* La<sub>2</sub>SnGe<sub>2</sub> (space group P4/mbm, No. 127): PET-MAD-S 1.6 (machine-learned potential) elastic constant C44 36.59 GPa, Poisson's ratio (Hill average) 0.277, longitudinal speed of sound in a polycrystal 3.712 km/s, transverse speed of sound in a polycrystal 2.063 km/s, elastic Debye temperature 229.9 K
* HfZr<sub>2</sub>N<sub>3</sub> (space group P2<sub>1</sub>/m, No. 11): r²SCAN lattice constant a 5.613 Å, lattice constant b 3.220 Å, lattice constant c 7.908 Å, density 9.363 g/cm³, mean distance to the nearest neighbour 2.254 Å, β of the conventional cell 90.15 °
* BaSbGaS<sub>4</sub> (space group P2<sub>1</sub>/m, No. 11), Ga-site Cd, 1 of 4 replaced: PBEsol+D3(BJ) (remark: doubtful: it includes the strain energy of another functional's geometry) substitution energy 2.0 eV
* Zr<sub>5</sub>Sb<sub>3</sub>P (space group P6<sub>3</sub>/mcm, No. 193), neutral vacant P site, 36-atom simulation cell, with respect to the elemental phases: PET-OMAD-S (machine-learned potential) defect formation energy 2.0 eV